At the r2SCAN meta-GGA level, a nearest-neighbor O<sub>P</sub>–Si<sub>In</sub> pair in cubic indium phosphide (space group F-43m) shows a metastable transition level above valence band (+2/+1) of 0.66 eV and a metastable transition level above valence band (+1/0) of 0.27 eV.
At the HSE06 hybrid DFT level, a (131) slab of calcium palladium platinum oxide (CaPdPt<sub>2</sub>O<sub>6</sub>) (space group Cmmm) (terminated by O over CaPtO<sub>2</sub>, from the bulk band edges) shows an electron affinity of 4.50 eV.